Computed values

BaYCuTe3 in Cmcm, electrons by r2SCAN + SOC (remark: The undoped crystal's own electrons and holes change the coefficient by 10 μV/K or more up to 10¹⁸ per cm³ at 600 K and up to 10¹⁹ at 900 K, and the second set's often at heavier doping and lower temperature too. Those values hang on the gap, and on giving electrons and holes the same relaxation time. r2SCAN usually makes a gap too narrow. HSE06 gives these bands a gap of 0.90 eV) -> maximum power factor per unit relaxation time (PF/τ) at 300 K 3.6 ×10¹⁰ W/(m K² s), maximum power factor per unit relaxation time (PF/τ) at 600 K 9.7 ×10¹⁰ W/(m K² s), maximum power factor per unit relaxation time (PF/τ) at 900 K 17 ×10¹⁰ W/(m K² s)